Computed values

formula; symmetry; method; result
ScSeBr; Pmmn; r2SCAN+rVV10; "ρ 4.23 g/cc; energy above the convex hull of competing phases 2 meV/atom; E_coh 4.76 eV atom⁻¹"
Ba3RhN3; P63/m; r2SCAN+rVV10; "ρ 5.94 g/cc; energy above the convex hull of competing phases 53 meV/atom; E_coh 4.44 eV atom⁻¹; density of states at the Fermi level 0.47 per eV per atom"